Q: What does r²SCAN+rVV10 give for Tl₃Ca₂USe₆ [C2/m, #12]?
A: The mean Bader basin volume (Tl) is 30.7 Å³, the mean Bader basin volume (Ca) is 14.0 Å³, the mean Bader basin volume (U) is 19.7 Å³ and the mean Bader basin volume (Se) is 34.4 Å³.

Q: What does r2SCAN give for SrCu₂P₄ [I4/mmm, #139]?
A: The mean Bader basin volume (Sr) is 19.8 Å³, the mean Bader basin volume (Cu) is 14.1 Å³ and the mean Bader basin volume (P) is 20.2 Å³.